Computed values

Task: estimate the HSE06 hybrid DFT result for the (100) CaMg5Ga2 surface (space group Immm) (10.1 Å slab).
Answer: work function 3.4 eV

Q: What does SCAN+rVV10 give for the (100) surface of ScZrBi (space group P4/nmm) (10.6 Å film)?
A: The work function is 3.8 eV.

Task: estimate the MS0 result for a (110) film of YScAuAg (about 10 Å thick).
Answer: work function 3.4 eV

Q: What does r2SCAN meta-GGA give for a film, in (100) orientation, of Au2InSn (film thickness ca. 8 Å, Miller–Bravais indices {11-20} in the hexagonal parent, Ag substitution at the outermost In positions)?
A: The work function is 4.5 eV.

Q: What does HSE06 hybrid DFT give for the (110) surface of Pd2In (space group C2/m) (11.1 Å film)?
A: The work function is 4.3 eV.

Q: What does r2SCAN meta-GGA give for the (110) surface of TaRuFeAl (space group F-43m) (8.5 Å film)?
A: The work function is 4.8 eV.

Q: What does TASK give for the (100) CaTi2Ir2 surface (space group I4/mmm) (6.3 Å slab)?
A: The work function is 3.1 eV.

Task: estimate the DFT (PBEsol) result for a film, in (110) orientation, of MgZrZn2 (film thickness ~9 Å).
Answer: work function 3.9 eV